DFT results

Zr<sub>4</sub>RhGe [I422], (100)-oriented surface, 9.8 Å slab by r2SCAN+SOC => density of states within about 0.2 eV of the Fermi level 1.083 states/eV per atom
Y2PdGa2 [C2/m] by HSE06 hybrid DFT => density of states within about 0.2 eV of the Fermi level 0.472 states/eV per atom
Mg<sub>2</sub>ScZn [P4mm] by DFT-LDA => density of states within about 0.2 eV of the Fermi level 0.832 states/eV per atom, mean Fermi velocity 3.830 10⁵ m/s
CuPtSb [F-43m], (110) surface, 8.6 Å film by HSEsol => density of states within about 0.2 eV of the Fermi level 0.400 states/eV per atom
Cs2TaBr6 [Fm-3m], (110) surface, 15.1 Å film by SOGGA => density of states within about 0.2 eV of the Fermi level 1.212 states/eV per atom
CaPd4Sn2 [I4/mcm], (101) surface, 8.7 Å film by DFT-LDA => density of states within about 0.2 eV of the Fermi level 0.439 states/eV per atom
Fe<sub>2</sub>Ir<sub>5</sub>Ni<sub>2</sub>, (001) slab, around 11 Å in thickness, indices relative to the ordered structure's axes by rev-vdW-DF2 (remark: not the ground state) => density of states within about 0.2 eV of the Fermi level 1.256 states/eV per atom, spin polarisation near the Fermi level -0.25 %, largest spin moment on one atom 2.770 μB
SrNi<sub>2</sub>Ga<sub>2</sub>, (001) slab, ~9 Å thick, indexed on the ordered crystal's axes, outermost Ni replaced by Rh by r2SCAN meta-GGA (remark: doubtful) => density of states within about 0.2 eV of the Fermi level 0.597 states/eV per atom
Rh<sub>5</sub>Zn<sub>4</sub>Si [P4/mmm], (110)-oriented surface, 6.2 Å slab by r2SCAN+SOC => density of states within about 0.2 eV of the Fermi level 0.698 states/eV per atom
CoPd<sub>3</sub>Ni<sub>3</sub> [Imm2] by r2SCAN meta-GGA => density of states within about 0.2 eV of the Fermi level 1.008 states/eV per atom, spin polarisation near the Fermi level -75.95 %, largest spin moment on one atom 2.102 μB
AgNiO<sub>2</sub> [C2/m], (100)-oriented surface, 10.4 Å slab by DFT (PBEsol) => density of states within about 0.2 eV of the Fermi level 0.513 states/eV per atom, spin polarisation near the Fermi level 14.29 %, largest spin moment on one atom 0.533 μB
SrRhGe<sub>3</sub> [I4mm] by HISS => density of states within about 0.2 eV of the Fermi level 0.283 states/eV per atom